Compound & System & Functional & R(Si-Ge) in the transition-state geometry, new bond [Å] & R(H-Ge) in the transition-state geometry, new bond [Å] & Transition-state interatomic distance of the Si–H bond broken in the reaction [Å] & Minimum possible magnitude of the imaginary frequency at the saddle point [cm^-1] \\
\hline
Cl/Ge(001)-(2×1), Cl-covered everywhere but the reaction site & reaction SiH3Cl(g) → SiH2Cl* + H* (dissociative adsorption) at the two atoms of one dimer (bare Ge and bare Ge), periodic surface cell, 2.56 nm² & r2SCAN+rVV10 & 2.73 & 1.64 & 1.85 & 196 \\